First-principles data

Compound	Space group	Case	Theory	Remark	Result
the gas-phase dissociative electron attachment e⁻ + SnCl3(NHMe) → SnCl3⁻ + NHMe	-	-	r2SCAN-D4//ωB97X-D3(BJ)	not checked against measurements	thermodynamic threshold (T = 0 K) -1.54 eV
vitreous Si₄O₅N₂	-	one Kr atom, transition state, bottleneck of one cell, ring atoms: 7 Si, 3 N and 4 O, center to nearest atom of unperturbed glass: 2.1 Å, shortest contact: 2.56 Å for Kr–O	r2SCAN+rVV10	a learned potential made the glass	Bader atomic charge Q(Kr) 0.01 e; maximum displacement d_max of any glass atom 0.62 angstrom; strain energy E_strain of the host glass 1.47 eV
gas-phase reaction SiMe(OMe)3 + H2O → Si(OH)(OMe)3 + CH4	-	-	PBE0-D3(BJ)	not checked against measurements; the barrier from the reactants' complex may be much higher	single-step enthalpy barrier at 298 K from separated reactants 156.7 kJ/mol; entropy of the transition state relative to the separated reactants at 298 K and 1 bar, single step -181 J/(mol K)
trigonal Te	P3121	interstitial Na	r2SCAN+rVV10	-	shortest Na–Te bond length, q = +1 2.94 angstrom